Computed values

1. C14H18Cu2Cl4N2 in C2/m, keeping the C14H18Au2Cl4N2 lattice: HSE06+D3 mean distance to the nearest neighbour 1.281 Å, mean distance from the Cu site to its first shell of neighbours 2.088 Å
2. ε-indium(III) sulfide, uniaxial strain ∥ [0001]: +1.5%, transverse dimensions constant: DFT-HSE06 mean distance to the nearest neighbour 2.571 Å, shortest distance from S to its first shell of neighbours 2.571 Å, longest distance from S to its first shell of neighbours 2.717 Å
3. In3Ga2As2Sb3 in Cm, keeping the In3Al2As2Sb3 lattice: DFT-r2SCAN mean distance to the nearest neighbour 2.608 Å, mean distance from the Ga site to its 4 nearest neighbours 2.617 Å
4. D03 triiron aluminide, uniaxial strain ∥ [111]: -3.6%, transverse dimensions constant: DFT-PBEsol mean distance to the nearest neighbour 2.360 Å, shortest distance from Fe to its first shell of neighbours 2.357 Å, longest distance from Fe to its first shell of neighbours 2.444 Å
5. Sc5Co4Pd in P4/mmm, (001) biaxial strain, ε∥ = -3%, ε⊥ = 0: DFT-r2SCAN mean distance to the nearest neighbour 2.649 Å, shortest distance from Pd to its first shell of neighbours 2.818 Å, longest distance from Pd to its first shell of neighbours 3.404 Å
6. Ti4CrMoPt2 in P4/mmm, keeping the Ti4CrMoCo2 lattice: DFT-r2SCAN mean distance to the nearest neighbour 2.627 Å, mean distance from the Pt site to its 8 nearest neighbours 2.701 Å
7. CoAl5 in P-3m1, on the lattice of PtAl5: DFT-PBEsol mean distance to the nearest neighbour 2.669 Å, mean distance from the Co site to its 12 nearest neighbours 2.669 Å
8. CeCdPO in R-3m, keeping the CeZnPO lattice: DFT-PBEsol mean distance to the nearest neighbour 2.363 Å, mean distance from the Cd site to its 4 nearest neighbours 2.557 Å
9. Mg2RuCu in P4/mmm, (110) biaxial strain, ε∥ = +3%, ε⊥ = 0: DFT-r2SCAN mean distance to the nearest neighbour 2.752 Å, shortest distance from Ru to its first shell of neighbours 2.752 Å, longest distance from Ru to its first shell of neighbours 3.033 Å
10. hawleyite (cadmium sulphide), +0.75% shear, axes [110] and [001]: DFT-HSE06 mean distance to the nearest neighbour 2.547 Å, shortest distance from Cd to its first shell of neighbours 2.547 Å, longest distance from Cd to its first shell of neighbours 2.550 Å
11. Cu2CdSiTe4 in Ama2, +6.75% shear, axes [100] and [010]: DFT-HSE06 mean distance to the nearest neighbour 2.589 Å, shortest distance from Si to its first shell of neighbours 2.536 Å, longest distance from Si to its first shell of neighbours 2.555 Å
12. CsCuAs in C2/m, (100) plane strained biaxially by -1.5%: DFT-r2SCAN (remark: doubtful: the k-mesh, or the interpolation on it, may be too coarse) mean distance to the nearest neighbour 2.714 Å, shortest distance from Cu to its first shell of neighbours 2.306 Å, longest distance from Cu to its first shell of neighbours 2.488 Å
13. antimony sulfide in R-3c, keeping the Sb2Se3 lattice: DFT-r2SCAN mean distance to the nearest neighbour 2.548 Å, mean distance from the S site to its 4 nearest neighbours 2.876 Å
14. InYSe2 in Cmme, keeping the InYS2 lattice: DFT-r2SCAN mean distance to the nearest neighbour 2.959 Å, mean distance from the Se site to its 7 nearest neighbours 2.997 Å
15. CdFe3N4 in Pc, keeping the MnFe3N4 lattice: DFT-PBEsol mean distance to the nearest neighbour 1.781 Å, mean distance from the Cd site to its 4 nearest neighbours 2.124 Å
16. SnO2 in Fm-3m, on the lattice of PbO2: r2SCAN+D3(BJ) mean distance to the nearest neighbour 2.301 Å, mean distance from the Sn site to its 8 nearest neighbours 2.301 Å